Calculated properties

r2SCAN gives an O atom (bonded to 2 In, 1 Ga and 1 Zn; 3.45 Å from the defect) at an O vacancy holding one H (charge +1; as H on metal; the missing O was bonded to 1 Ga and 3 Zn; nearest metals Ga at 1.8 Å, Zn at 1.9 Å, Zn at 2.9 Å, Zn at 3.1 Å and Ga at 3.3 Å) in InGaZnO4 quenched into the amorphous state at 3 K ps⁻¹ (remark: not checked against measurements; a learned potential made the glass; includes a lasting rearrangement of the glass; without the cell's charged background, about 0.2 eV higher per unit of positive charge; with the core hole its sign may differ) an initial-state ΔBE(O 1s) vs. the O mean in the defect-free film of -0.03 eV and an initial-state contribution to the O 1s binding energy shift, referenced to the same atom with no defect present of 0.04 eV.